Simulation summary

one sulfur atom introduced into the amorphous Ti42Si8N50 structure, in one cell, at the highest saddle of the easiest endless path, with nearby atoms Ti 2.36, Ti 2.54, N 2.55, Ti 2.56, N 2.64, Ti 2.67, Ti 2.74, Ti 2.98 Å away, without zero-point energy; RPBE on rescaled r2SCAN geometries (remark: not checked against measurements; the glass itself settled at a site, which makes this unsure; a most stable site has a host atom moved to another place, and a lower one may have been missed; for H in metallic glasses such barriers are mostly above the measured ones; a learned potential made the glass); Ea for diffusion 4.64 eV
CH3CH2OH* → CH2CH2OH* + H* on acac-precovered Ru(0001) (2.5 acac/nm²), 1.59 nm² cell, acac: acetylacetonate; r2SCAN+rVV10//rev-vdW-DF2 (remark: the same calculation in rev-vdW-DF2 missed its lab check on clean surfaces' barriers; the clean surface's cell may differ in width); ΔEa,app (covered − clean), with gas-phase reference states 0.10 eV
c-BN, La replacing B, uncharged; HSE06 (partly with r2SCAN force constants) + T-matrix (remark: not checked against measurements; from a small supercell, whose images affect the defect strongly); f_res,min from the phonon scattering phase shifts, sharp or broad resonance 4.5 THz
In-Ga-Zn oxide (amorphous, 1:3:6 metal atomic ratio), O atom (bonded to 1 Ga and 3 Zn; 3.08 Å from the defect) at interstitial H (charge -1; as a hydroxyl; nearest metals Ga at 2.3 Å, Zn at 2.3 Å, Zn at 2.6 Å, Zn at 2.7 Å and Zn at 2.8 Å); LAK on r2SCAN geometries (remark: such values missed their lab check; a learned potential made the glass; metals trap two of the electrons, and in HSE06 such forms are almost never as stable as charge +1); C_Q(¹⁷O) -4.02 MHz
GaN (P63mc) with Sn on 1.39% of the N sites (6.1×10²⁰ cm⁻³), periodic array of neutral dopants, at the undoped r2SCAN lattice, no spin-orbit coupling; DFT-r2SCAN (remark: not checked against measurements); dopant-induced shift ΔE of the lowest-lying sublevel of the majority-spin valence-band edge -0.059 eV; spectral weight w of the lowest-lying sublevel of the majority-spin valence-band edge 82 %; change in energy with doping of the next-to-lowest level split from the top of the valence band, for majority spin 1.192 eV; spectral weight of the 2nd-lowest sublevel of the split VB edge for majority spin 8 %
β-Si3N4(0001) (6.0 NH2/nm², 6.0 NH/nm²) after uptake of 0.7 HF/nm², 1.50 nm^2 surface supercell; r2SCAN+rVV10; mean QTAIM (Bader) atomic charge in the starting surface, surface Si subsequently bonded to 1 added F 3.22 e; q_Si from Bader analysis, averaged over surface Si with 1 bonded added F, after modification 3.26 e; pre-modification average Si–N back-bond distance (bonds that remain unbroken) at surface Si sites that bind 1 added F 1.723 Å; average backbond length to N after the modification for surface Si bound to 1 of the added F (intact backbonds only) 1.705 Å
Si2CN4 (No. 41), Fe replacing Si; DFT-HSE06 (remark: less sure for a partly filled d or f shell; the host's gap may be too narrow; this method missed its lab check); (0/-1) charge transition level above the VBM 0.88 eV; (0/-1) charge transition level below the CBM 4.90 eV; (-1/-2) charge transition level above the VBM 3.84 eV; (-1/-2) charge transition level below the CBM 1.95 eV
organosilicate glass (SiCOH) with one methyl group to each Si (modelled as Si22C22O33H66), reaction Si-O + CH3OH → Si-OCH3 + H-O of one molecule with one Si-O bond, at one 1.64 Å bond picked for a low transition state, with the attacked Si bonded to 3 O and 1 C, and the leaving O to 2 Si at an angle of 127° to the bond; rev-vdW-DF2 on r2SCAN+rVV10 geometries (remark: barely checked against measurements; the glass is a bond-switching model; probably about 0.2 eV too low, to judge by coupled cluster on molecules); reaction barrier measured from the free molecule and the empty glass 0.92 eV; activation energy relative to the molecule's lowest-energy state next to the bond 1.48 eV